Calculated properties

RuMn2RbO6 (C2/m, no. 12) by r2SCAN => V/N 12.5 A^3/atom
Ga3Sc5 (R-3m, no. 166) by r2SCAN => calculated density 4.44 g/cc, decomposition energy (negative if stable) 104 meV atom⁻¹, cohesive energy 4.08 eV per atom, Fermi-level density of states 0.81 per eV per atom
MnZnCl4 (Fdd2, no. 43) by r²SCAN+U+rVV10 => max. atomic moment 4.47 μ_B, magnetization 0.00 T, energy change from FM to the most stable non-FM ordering -16 meV per magnetic atom
Hf5Lu2O13 (C2, no. 5) by HSE06 => net magnetization 0.00 μB/atom
MnNa4N3 (C2/m, no. 12) by r2SCAN => enthalpy of formation -0.26 eV per atom
VLiBO4 (Cmcm, no. 63) by r²SCAN+U => max. atomic moment 0.79 μ_B, magnetization 0.00 T, energy change from FM to the most stable non-FM ordering -9 meV per magnetic atom
RbMg(O2)3 (R-3) by r2SCAN => max. atomic moment 0.32 μ_B, magnetization 0.31 T, energy change from FM to the most stable non-FM ordering 2 meV per magnetic atom
orthorhombic antiperovskite Ba3SiO by PBE => calculated density 4.85 g/cc, cohesive energy 3.89 eV per atom
Bi6Sn2Cr3Cs3Sb (Pm, no. 6) by r2SCAN => calculated density 6.29 g/cc, cohesive energy 2.47 eV per atom, Fermi-level density of states 0.584 per eV per atom
Cs3CoO3(O2) (Immm) by r²SCAN+U => net magnetization 0.00 μB/atom
MgBe13 (Fm-3c) by r²SCAN+rVV10 => net magnetization 0.00 μB/atom
AlIrNb6 (Pm-3, no. 200) by r2SCAN => net magnetization 0.00 μB/atom
Hg2SiSe4 (I-4, no. 82) by r²SCAN+rVV10 => V/N 25.8 A^3/atom
ordered Mg0.4Cd0.6S (R3m, no. 160) by r2SCAN => enthalpy of formation -1.15 eV per atom
CuKSe (P63/mmc, no. 194) by vdW-DF3-opt2 => calculated density 4.21 g/cc, decomposition energy (negative if stable) -3 meV atom⁻¹
Cu15Ti2Sr2 (R-3m, no. 166) by the learned potential PET-MAD, at its own relaxed structure and not DFT's => volume V after geometry optimisation with a machine-learned force field 14.65 A^3/atom, ML-potential energy of formation for structures optimised with the same potential -0.016 eV per atom, energy relative to competing phases from a machine-learning potential at its own optimized geometries 68 meV atom⁻¹